Simulation summary

Cl24 Cu1 Ga6 Sb7 Te8 (space group #2) / r2SCAN+rVV10 shifted to the HSE06 gap / calculated absorption onset relative to the band gap 0.06 eV / absorption threshold for vertical transitions at α = 10 μm⁻¹ 2.32 eV / absorption coefficient at 589 nm from direct transitions 0.40 per μm / ideal solar cell efficiency for a 0.5 μm thick absorber with direct absorption only 18.6 %
Pr2 Se5 Zr1 (space group #62) / r2SCAN shifted to the HSE06 gap (remark: 4f levels left out) / calculated absorption onset relative to the band gap 0.53 eV / absorption threshold for vertical transitions at α = 10 μm⁻¹ 2.51 eV / absorption coefficient at 589 nm from direct transitions 2.3 per μm / ideal solar cell efficiency for a 0.5 μm thick absorber with direct absorption only 18.4 %
ordered BeTe₀.₇₅Se₀.₂₅ (space group #115) / r2SCAN shifted to the HSE06 gap / calculated absorption onset relative to the band gap 1.10 eV / absorption threshold for vertical transitions at α = 10 μm⁻¹ 4.63 eV / absorption coefficient at 589 nm from direct transitions 0.00 per μm / ideal solar cell efficiency for a 0.5 μm thick absorber with direct absorption only 1.9 %
Cu2 Fe3 O24 P6 V1 (space group #1) / r2SCAN+U shifted to the HSE06 gap / calculated absorption onset relative to the band gap 0.07 eV / absorption threshold for vertical transitions at α = 10 μm⁻¹ 3.16 eV / absorption coefficient at 589 nm from direct transitions 0.00 per μm / ideal solar cell efficiency for a 0.5 μm thick absorber with direct absorption only 12.3 %
Al1 Bi2 Li1 Rb2 (space group #72) / r2SCAN+rVV10 shifted to the HSE06 gap / calculated absorption onset relative to the band gap 0.15 eV / absorption threshold for vertical transitions at α = 10 μm⁻¹ 1.84 eV / absorption coefficient at 589 nm from direct transitions 13 per μm / ideal solar cell efficiency for a 0.5 μm thick absorber with direct absorption only 27.9 %
Bi1 Fr1 Li2 (space group #59) / r2SCAN+rVV10 shifted to the HSE06 gap / calculated absorption onset relative to the band gap 0.60 eV / absorption threshold for vertical transitions at α = 10 μm⁻¹ 1.91 eV / absorption coefficient at 589 nm from direct transitions 12 per μm / ideal solar cell efficiency for a 0.5 μm thick absorber with direct absorption only 13.7 %
Ba1 Ir1 O6 Sc1 (space group #149) / r2SCAN shifted to the HSE06 gap / calculated absorption onset relative to the band gap 0.11 eV / absorption threshold for vertical transitions at α = 10 μm⁻¹ 1.40 eV / absorption coefficient at 589 nm from direct transitions 1.6 per μm / ideal solar cell efficiency for a 0.5 μm thick absorber with direct absorption only 29.6 %
Na1 P1 Rb2 (space group #194) / r2SCAN+rVV10 shifted to the HSE06 gap / calculated absorption onset relative to the band gap 0.26 eV / absorption threshold for vertical transitions at α = 10 μm⁻¹ 2.08 eV / absorption coefficient at 589 nm from direct transitions 11 per μm / ideal solar cell efficiency for a 0.5 μm thick absorber with direct absorption only 23.4 %
ordered NbTe₀.₅S₁.₅ (space group #6) / r2SCAN+rVV10 shifted to the HSE06 gap / calculated absorption onset relative to the band gap 0.05 eV / absorption threshold for vertical transitions at α = 10 μm⁻¹ 0.63 eV / absorption coefficient at 589 nm from direct transitions 11 per μm / ideal solar cell efficiency for a 0.5 μm thick absorber with direct absorption only 16.4 %
Ag2 As1 Na1 O4 (space group #121) / r2SCAN shifted to the HSE06 gap / calculated absorption onset relative to the band gap 0.08 eV / absorption threshold for vertical transitions at α = 10 μm⁻¹ 4.66 eV / absorption coefficient at 589 nm from direct transitions 0.00 per μm / ideal solar cell efficiency for a 0.5 μm thick absorber with direct absorption only 15.3 %
As1 Ba1 (space group #71) / r2SCAN+rVV10 shifted to the HSE06 gap / calculated absorption onset relative to the band gap 0.61 eV / absorption threshold for vertical transitions at α = 10 μm⁻¹ 2.19 eV / absorption coefficient at 589 nm from direct transitions 9.2 per μm / ideal solar cell efficiency for a 0.5 μm thick absorber with direct absorption only 14.5 %
Ge2 N6 Sr5 (space group #15) / r2SCAN shifted to the HSE06 gap / calculated absorption onset relative to the band gap 0.43 eV / absorption threshold for vertical transitions at α = 10 μm⁻¹ 3.68 eV / absorption coefficient at 589 nm from direct transitions 0.00 per μm / ideal solar cell efficiency for a 0.5 μm thick absorber with direct absorption only 4.5 %
Cl2 Cs2 I4 Nb1 (space group #139) / r2SCAN+rVV10 shifted to the HSE06 gap / calculated absorption onset relative to the band gap 1.15 eV / absorption threshold for vertical transitions at α = 10 μm⁻¹ 2.82 eV / absorption coefficient at 589 nm from direct transitions 0.0078 per μm / ideal solar cell efficiency for a 0.5 μm thick absorber with direct absorption only 5.5 %
S3 Sr1 Te1 (space group #11) / r2SCAN+rVV10 shifted to the HSE06 gap / calculated absorption onset relative to the band gap 0.22 eV / absorption threshold for vertical transitions at α = 10 μm⁻¹ 2.06 eV / absorption coefficient at 589 nm from direct transitions 11 per μm / ideal solar cell efficiency for a 0.5 μm thick absorber with direct absorption only 25.5 %
Ca4 N4 Zr1 (space group #2) / r2SCAN shifted to the HSE06 gap / calculated absorption onset relative to the band gap 0.57 eV / absorption threshold for vertical transitions at α = 10 μm⁻¹ 3.31 eV / absorption coefficient at 589 nm from direct transitions 0.00 per μm / ideal solar cell efficiency for a 0.5 μm thick absorber with direct absorption only 9.0 %
Br2 Pd1 Te1 (space group #2) / r2SCAN+rVV10 shifted to the HSE06 gap / calculated absorption onset relative to the band gap 0.35 eV / absorption threshold for vertical transitions at α = 10 μm⁻¹ 1.86 eV / absorption coefficient at 589 nm from direct transitions 25 per μm / ideal solar cell efficiency for a 0.5 μm thick absorber with direct absorption only 22.3 %
K2 Ni1 P2 (space group #63) / r2SCAN shifted to the HSE06 gap / calculated absorption onset relative to the band gap 0.27 eV / absorption threshold for vertical transitions at α = 10 μm⁻¹ 2.42 eV / absorption coefficient at 589 nm from direct transitions 0.51 per μm / ideal solar cell efficiency for a 0.5 μm thick absorber with direct absorption only 18.4 %
ordered Cd₀.₅Zn₀.₅O (space group #156) / r2SCAN shifted to the HSE06 gap / calculated absorption onset relative to the band gap 0.00 eV / absorption threshold for vertical transitions at α = 10 μm⁻¹ 2.05 eV / absorption coefficient at 589 nm from direct transitions 10 per μm / ideal solar cell efficiency for a 0.5 μm thick absorber with direct absorption only 31.7 %
Sr2GdMoO6 (space group P21/c) / r2SCAN+U shifted to the HSE06 gap / calculated absorption onset relative to the band gap 0.50 eV / absorption threshold for vertical transitions at α = 10 μm⁻¹ 3.35 eV / absorption coefficient at 589 nm from direct transitions 1.3 per μm / ideal solar cell efficiency for a 0.5 μm thick absorber with direct absorption only 12.3 %
Ca1 Na2 Pu1 Se4 (space group #10) / r2SCAN+rVV10 shifted to the HSE06 gap / calculated absorption onset relative to the band gap 0.09 eV / absorption threshold for vertical transitions at α = 10 μm⁻¹ 1.95 eV / absorption coefficient at 589 nm from direct transitions 15 per μm / ideal solar cell efficiency for a 0.5 μm thick absorber with direct absorption only 28.8 %
Br7 Na2 Rb1 Sn2 (space group #44) / r2SCAN+rVV10 shifted to the HSE06 gap / calculated absorption onset relative to the band gap 0.00 eV / absorption threshold for vertical transitions at α = 10 μm⁻¹ 2.33 eV / absorption coefficient at 589 nm from direct transitions 7.0 per μm / ideal solar cell efficiency for a 0.5 μm thick absorber with direct absorption only 30.8 %
Cs3 Nd1 Pm2 Te6 (space group #12) / r2SCAN+rVV10 shifted to the HSE06 gap (remark: 4f levels left out) / calculated absorption onset relative to the band gap 0.73 eV / absorption threshold for vertical transitions at α = 10 μm⁻¹ 2.71 eV / absorption coefficient at 589 nm from direct transitions 0.00 per μm / ideal solar cell efficiency for a 0.5 μm thick absorber with direct absorption only 7.1 %
Cs2 O12 Po3 Ti1 (space group #166) / r2SCAN shifted to the HSE06 gap / calculated absorption onset relative to the band gap 0.62 eV / absorption threshold for vertical transitions at α = 10 μm⁻¹ 2.47 eV / absorption coefficient at 589 nm from direct transitions 1.7 per μm / ideal solar cell efficiency for a 0.5 μm thick absorber with direct absorption only 14.1 %
K2SeI2Br4 (space group I4/m) / r2SCAN+rVV10 shifted to the HSE06 gap / calculated absorption onset relative to the band gap 0.26 eV / absorption threshold for vertical transitions at α = 10 μm⁻¹ 2.56 eV / absorption coefficient at 589 nm from direct transitions 0.00 per μm / ideal solar cell efficiency for a 0.5 μm thick absorber with direct absorption only 11.9 %